Calculated properties

| compound | system | theory | closest rhodium–sulfur distance, charge state +1 [Å] | Δr(Rh) from the lattice site, q = +1 [Å] | closest rhodium–sulfur distance, charge state 0 [Å] | Δr(Rh) from the lattice site, q = 0 [Å] |
|---|---|---|---|---|---|---|
| hawleyite (CdS) | Rh substituting for Cd | r2SCAN | 2.31 | 0.03 | 2.42 | 0.04 |